First-principles data

* SnI2Br2(1 1 1) (space group C2/c): r2SCAN+rVV10 surface energy 0.13 J/m2
* Y3Ni2Si2 (space group Pbcm), (001) surface: r2SCAN surface energy 1.35 J/m2
* MoSi2-type OsAl2(0 0 1): r2SCAN surface energy 2.13 J/m2
* CaAuP(11-24) (space group P63/mmc): r2SCAN surface energy 0.79 J/m2